Computed values

PBEsol+DMFT gives Fe4Ir2GaGe [P-4m2] a highest long-lived on-site d-electron moment in the paramagnetic (PM) phase of 2.599 μ_B and a maximum short-time (τ = 0) d-shell moment of 2.800 μ_B.
PBEsol+DMFT predicts that MgTi2TaO6 [R3] (+0.8% equibiaxial strain in (0001)) has a highest long-lived on-site d-electron moment in the paramagnetic (PM) phase of 0.849 μ_B, a maximum short-time (τ = 0) d-shell moment of 1.552 μ_B and a mass enhancement m*/m of 1.939.
PBEsol+DMFT gives Ta5TiGa2C2 [Amm2] a highest long-lived on-site d-electron moment in the paramagnetic (PM) phase of 0.093 μ_B, a maximum short-time (τ = 0) d-shell moment of 1.563 μ_B and a mass enhancement m*/m of 1.029.
PBEsol+DMFT gives KRhS2 [R3m] a highest long-lived on-site d-electron moment in the paramagnetic (PM) phase of 0.023 μ_B and a maximum short-time (τ = 0) d-shell moment of 1.162 μ_B.
PBEsol+DMFT predicts that TiCo5Ge4 [P4/mmm] has a highest long-lived on-site d-electron moment in the paramagnetic (PM) phase of 0.352 μ_B, a maximum short-time (τ = 0) d-shell moment of 1.592 μ_B and a mass enhancement m*/m of 1.551.
PBEsol+DMFT predicts that CrPt5 [Cmmm] has a highest long-lived on-site d-electron moment in the paramagnetic (PM) phase of 3.151 μ_B and a maximum short-time (τ = 0) d-shell moment of 3.480 μ_B.
PBEsol+DMFT gives VI5 [P-1] (pressurized to 6 GPa) a highest long-lived on-site d-electron moment in the paramagnetic (PM) phase of 1.188 μ_B, a maximum short-time (τ = 0) d-shell moment of 2.239 μ_B and a mass enhancement m*/m of 1.973.
PBEsol+DMFT predicts that Sc4RuCo [P4/mmm] (+1% equibiaxial strain in (001)) has a highest long-lived on-site d-electron moment in the paramagnetic (PM) phase of 0.461 μ_B, a maximum short-time (τ = 0) d-shell moment of 1.458 μ_B and a mass enhancement m*/m of 1.367.
PBEsol+DMFT gives LuCu7O12 [Im-3] a highest long-lived on-site d-electron moment in the paramagnetic (PM) phase of 0.161 μ_B, a maximum short-time (τ = 0) d-shell moment of 0.991 μ_B and a mass enhancement m*/m of 1.366.
PBEsol+DMFT predicts that Co5Al [P-62m] (-2% biaxial strain in the (0001) plane) has a highest long-lived on-site d-electron moment in the paramagnetic (PM) phase of 0.553 μ_B, a maximum short-time (τ = 0) d-shell moment of 1.522 μ_B and a mass enhancement m*/m of 1.884.
PBEsol+DMFT predicts that Hf4TiMo [Amm2] (at 4 GPa) has a highest long-lived on-site d-electron moment in the paramagnetic (PM) phase of 0.273 μ_B, a maximum short-time (τ = 0) d-shell moment of 1.695 μ_B and a mass enhancement m*/m of 1.094.
PBEsol+DMFT gives NbMoO5 [Pmma] a highest long-lived on-site d-electron moment in the paramagnetic (PM) phase of 0.212 μ_B, a maximum short-time (τ = 0) d-shell moment of 1.607 μ_B and a mass enhancement m*/m of 1.188.